{"formula": "rhombohedral LaAlO3", "sg": "R-3c", "case": "Er on La's site", "xc": "r2SCAN", "Bader charge of the Er atom in charge state 0 [e]": 2.23}
{"formula": "wurtzite BeO", "sg": "P6_3mc, #186", "case": "Er_Be", "xc": "r2SCAN", "remark": "may be far off, from a poor partition", "Bader charge of the Er atom in charge state +1 [e]": 2.07, "Bader charge of the Er atom in charge state 0 [e]": 1.57, "Bader charge of the Er atom in charge state -1 [e]": 1.72, "Bader charge of the Er atom in charge state -2 [e]": 1.29, "Bader charge of the Er atom in charge state -3 [e]": 1.39}
{"formula": "Ga7AlAs8", "sg": "F-43m", "case": "Er on Al's site, an ordered alloy", "xc": "r2SCAN", "Bader charge of the Er atom in charge state 0 [e]": 1.70}
{"formula": "Al₇BN₈", "sg": "Cm, no. 8", "case": "Er replacing B, ordered alloy", "xc": "r2SCAN", "remark": "may be far off, from a poor partition", "Bader charge of the Er atom in charge state 0 [e]": 1.92}